First-principles data

Task: estimate the ωB97M-V/SMD//B3LYP-D4 result for solution-phase (water) cleavage of Ge-H in cluster Ge(GeH3)3-H representing Ge, by H2O aided by NH3 (3 further explicit waters, etchant at 1 mol/L, direct path with no adduct) (remark: this method missed its lab check).
Answer: ΔG(separated reactants → reactant complex) at 25 °C 25.1 kJ/mol, G(TS) − ΣG(isolated reactants) at 25 °C for Ge–O formation and Ge–H scission with H transfer 150.2 kJ/mol and Gibbs free energy change from the separated reactants to the product complex at 25 °C 29.5 kJ/mol

Q: What does r²SCAN-D4/SMD//B3LYP-D4 give for the aqueous cleavage of the Si-O bond of Si(OH)2-O in the ring Si(OH)2O(SiH2O)3 (a cluster model of SiO2) by HF with HCl (3 further explicit waters, etchant at 1 mol/L, its parts already together, associative path) (remark: this method missed its lab check)?
A: The ΔG(separated reactants → reactant complex) at 25 °C is 18.0 kJ/mol, the free energy of activation from the separated reactants to the first transition state at 25 °C (Si–F bond formation with 3 hydrogen transfers) is 50.5 kJ/mol, the G_rel of the 1st intermediate (adduct, T = 25 °C, referenced to separated reactants) is 18.6 kJ/mol, the relative free energy of the second transition structure (H transfer) at 25 °C, with the sum of the isolated reactants set to zero is 52.5 kJ/mol, the relative free energy at 25 °C of the adduct formed as the second intermediate, with the sum of the isolated reactants set to zero is 44.2 kJ/mol and the Gibbs free energy of the third intermediate (adduct) relative to the separated reactants at 25 °C is 43.6 kJ/mol.

Task: estimate the PBE0-D3(BJ)/SMD//B3LYP-D4 result for the aqueous cleavage of the Si-B bond of SiH2(OH)-BH3⁻ (a cluster model of boron-doped silicon) by HF2⁻ with NH4⁺ (3 further explicit waters, etchant at 1 mol/L, its parts already together, direct path with no adduct) (remark: this method missed its lab check).
Answer: ΔG(separated reactants → reactant complex) at 25 °C 16.8 kJ/mol, Gibbs free energy change from the isolated reactants to the first transition state, which involves hydrogen transfer, at 25 °C 83.4 kJ/mol, relative Gibbs energy of the intermediate (bond unbroken, 25 °C, separated reactants = 0) 38.9 kJ/mol and Gibbs free energy change from the separated reactants to the product complex at 25 °C -79.9 kJ/mol

Q: What does ωB97M-V/C-PCM//B3LYP-D4 give for the aqueous oxidation of the Si-H bond of SiH(GeH3)2-H (a cluster model of SiGe) by H2O2 with HCl (3 further explicit waters, etchant at 1 mol/L, its parts already together, one-step oxidation) (remark: this method missed its lab check)?
A: The ΔG(separated reactants → reactant complex) at 25 °C is 51.2 kJ/mol and the Gibbs free energy change from the separated reactants to the product complex at 25 °C is -395.5 kJ/mol.

Q: What does LC-ωPBE-D3(BJ)/SMD//B3LYP-D4 give for aqueous Br2 oxidation of Si–H in Si(OSiH3)3-H, a native-oxide-on-silicon cluster model (3 further explicit waters, etchant at 1 mol/L, one-step oxidation) (remark: this method missed its lab check)?
A: The ΔG(separated reactants → reactant complex) at 25 °C is 31.4 kJ/mol, the Gibbs energy of the transition state relative to the separated reactants (Si-O forms, H-Br forms, Si-H breaks and Br-Br breaks, 25 °C) is 65.1 kJ/mol and the Gibbs free energy change from the separated reactants to the product complex at 25 °C is -233.4 kJ/mol.

Q: What does LC-ωPBE-D3(BJ)/SMD//B3LYP-D4 give for the Si-O bond-breaking step in wet etching of a silylated oxide or low-k film by aqueous HF2⁻ (cluster model SiH(CH3)2-OSiH3) (3 further explicit waters, etchant at 1 mol/L, associative path) (remark: this method missed its lab check)?
A: The ΔG(separated reactants → reactant complex) at 25 °C is 33.7 kJ/mol, the ΔG_TS1 relative to the sum of the isolated reactants (Si–F bond making, T = 25 °C) is 82.6 kJ/mol, the G_rel of the intermediate (adduct, 25 °C, separated reactants as reference) is 55.5 kJ/mol, the G_rel of transition state 2 (H transfer and Si–O bond rupture, 25 °C, zero at the isolated reactants) is 70.5 kJ/mol and the Gibbs free energy change from the separated reactants to the product complex at 25 °C is 35.4 kJ/mol.

Task: estimate the PBE0-D3(BJ)/SMD//B3LYP-D4 result for aqueous Si-O scission with OH⁻ as the etching species (Si(OH)F2-OSiH3 cluster for SiO2) (6 further explicit waters, etchant at 1 mol/L, associative path) (remark: this method missed its lab check).
Answer: ΔG(separated reactants → reactant complex) at 25 °C -38.1 kJ/mol, ΔG_TS1 relative to the sum of the isolated reactants (Si–O bond making, T = 25 °C) 1.4 kJ/mol, G_rel of the 1st intermediate (adduct, T = 25 °C, referenced to separated reactants) -0.9 kJ/mol, G_rel of the 2nd TS (3 H transfers, T = 25 °C, zero at isolated reactants) 3.2 kJ/mol, relative free energy at 25 °C of the adduct formed as the second intermediate, with the sum of the isolated reactants set to zero -50.8 kJ/mol and free energy at 25 °C of the third activated complex (cleavage of the Si-O bond) with the separated reactants taken as zero 3.8 kJ/mol

Q: What does ωB97M-V/C-PCM//B3LYP-D4 give for the aqueous cleavage of the Zn-Se bond of Zn(OH)(H2O)2-SeH (a cluster model of ZnSe) by acid hydrolysis with H3O⁺ (3 further explicit waters, etchant at 1 mol/L, hydrolysis) (remark: this method missed its lab check; includes the metal's uptake of water; the metal may hold too few waters)?
A: The ΔG(separated reactants → reactant complex) at 25 °C is -55.2 kJ/mol, the transition-state Gibbs energy with respect to the separated reactants (Zn–Se scission, 25 °C) is -4.4 kJ/mol and the Gibbs free energy change from the separated reactants to the product complex at 25 °C is -24.7 kJ/mol.

Task: estimate the r²SCAN-D4/SMD//B3LYP-D4 result for hydrolytic cleavage of the tin–oxygen bond of the SnO model compound Sn(OH)-OSnOH by H2O in an aqueous medium (3 further explicit waters, in pure water, hydrolysis) (remark: this method missed its lab check; includes the metal's uptake of water; the metal may hold too few waters; forms with a further bridge, which can be much lower, were left out).
Answer: ΔG(separated reactants → reactant complex) at 25 °C -88.1 kJ/mol and Gibbs free energy change from the separated reactants to the product complex at 25 °C -74.8 kJ/mol

Q: What does ωB97M-V/C-PCM//B3LYP-D4 give for Zr-O bond breaking by acid hydrolysis (H3O⁺, aqueous) in the Zr(OH)3-OZr(OH)3 cluster model of ZrO2 (6 further explicit waters, etchant at 1 mol/L, hydrolysis) (remark: this method missed its lab check; includes the metal's uptake of water; the metal may hold too few waters; forms with a further bridge, which can be much lower, were left out)?
A: The ΔG(separated reactants → reactant complex) at 25 °C is -182.1 kJ/mol, the Gibbs energy of the transition state relative to the separated reactants (Zr-O forms and Zr-O breaks, 25 °C) is -110.6 kJ/mol and the Gibbs free energy change from the separated reactants to the product complex at 25 °C is -149.1 kJ/mol.

Task: estimate the ωB97M-V/SMD//B3LYP-D4 result for the aqueous cleavage of the In-O bond of In(OH)2(H2O)-OIn(OH)2(H2O) (a cluster model of In2O3) by Cl⁻ (3 further explicit waters, etchant at 1 mol/L, a path on which the metal first binds the new group) (remark: this method missed its lab check; includes the metal's uptake of water; the metal may hold too few waters; forms with a further bridge, which can be much lower, were left out).
Answer: ΔG(separated reactants → reactant complex) at 25 °C -45.0 kJ/mol, ΔG_TS1 relative to the sum of the isolated reactants (In–Cl bond making, T = 25 °C) -32.5 kJ/mol, Gibbs free energy of the intermediate (bond intact, new non-water ligand on the metal) relative to the separated reactants at 25 °C -61.2 kJ/mol and ΔG of TS2 vs. separated reactants (In–O cleavage, 25 °C) -19.2 kJ/mol

Q: What does ωB97M-V/C-PCM//B3LYP-D4 give for solution-phase oxidation of the Si-Si linkage of SiH3-SiH3 (a molecular cluster representing silicon) by H2O2 in water (6 further explicit waters, etchant at 1 mol/L, multistep oxidation) (remark: this method missed its lab check)?
A: The ΔG(separated reactants → reactant complex) at 25 °C is 35.5 kJ/mol, the free energy of activation from the separated reactants to the first transition state at 25 °C (Si–O bond formation with 2 hydrogen transfers) is 109.6 kJ/mol, the G_rel of the intermediate (adduct, 25 °C, separated reactants as reference) is 98.8 kJ/mol, the G_rel of TS2 (Si–O formation, Si–Si and O–O scission, 2 × H transfer, 25 °C, zero at isolated reactants) is 137.8 kJ/mol and the Gibbs free energy change from the separated reactants to the product complex at 25 °C is -473.2 kJ/mol.

Q: What does ωB97M-V/SMD//B3LYP-D4 give for the aqueous cleavage of the Zr-O bond of ZrF3-OSi(OH)3 (a cluster model of a silicate of Zr) by water (3 further explicit waters, in pure water, hydrolysis) (remark: this method missed its lab check; includes the metal's uptake of water; the metal may hold too few waters; forms with a further bridge, which can be much lower, were left out)?
A: The ΔG(separated reactants → reactant complex) at 25 °C is -77.7 kJ/mol, the transition-state Gibbs energy with respect to the separated reactants (Zr–O scission, 25 °C) is -24.7 kJ/mol and the Gibbs free energy change from the separated reactants to the product complex at 25 °C is -53.0 kJ/mol.

Q: What does ωB97M-V/SMD//B3LYP-D4 give for aqueous H2SO5 oxidation of Si–H in Si(OSiH3)(SiH3)2-H, a native-oxide-on-silicon cluster model (3 further explicit waters, etchant at 1 mol/L, its parts already together, one-step oxidation) (remark: this method missed its lab check)?
A: The ΔG(separated reactants → reactant complex) at 25 °C is 29.0 kJ/mol, the activation Gibbs energy ΔG‡ with respect to separated reactants, Si–O and H–O bonds forming, Si–H and O–O bonds breaking, H transfer, 25 °C is 134.1 kJ/mol and the Gibbs free energy change from the separated reactants to the product complex at 25 °C is -421.1 kJ/mol.

Task: estimate the LC-ωPBE-D3(BJ)/SMD//B3LYP-D4 result for aqueous HF2⁻ attack on the Si-H bond in Si(CH3)3-H as a cluster model of hydrogen-rich SiC or SiCO (3 further explicit waters, etchant at 1 mol/L, direct path with no adduct) (remark: this method missed its lab check).
Answer: ΔG(separated reactants → reactant complex) at 25 °C 26.8 kJ/mol, G(TS) − ΣG(isolated reactants) at 25 °C for Si–F formation and Si–H scission with H transfer 104.4 kJ/mol and Gibbs free energy change from the separated reactants to the product complex at 25 °C -50.3 kJ/mol

Q: What does r²SCAN-D4/SMD//B3LYP-D4 give for the aqueous cleavage of the Zr-O bond of Zr(OH)2F-OZr(OH)3 (a cluster model of ZrO2) by H3PO4 (3 further explicit waters, etchant at 1 mol/L, a path on which the metal first binds the new group) (remark: this method missed its lab check; includes the metal's uptake of water; the metal may hold too few waters; forms with a further bridge, which can be much lower, were left out)?
A: The ΔG(separated reactants → reactant complex) at 25 °C is -92.6 kJ/mol, the ΔG_TS1 relative to the sum of the isolated reactants (Zr–O bond making, T = 25 °C) is -92.4 kJ/mol, the ΔG for forming the first intermediate, with the bond unbroken and a new non-water ligand on the metal, from the separate reactants at 25 °C is -126.6 kJ/mol, the relative free energy of the second transition structure (H transfer) at 25 °C, with the sum of the isolated reactants set to zero is -115.0 kJ/mol, the Gibbs free energy of the second intermediate (bond intact, new non-water ligand on the metal) relative to the separated reactants at 25 °C is -116.2 kJ/mol and the free energy at 25 °C of the third activated complex (cleavage of the Zr-O bond) with the separated reactants taken as zero is -88.2 kJ/mol.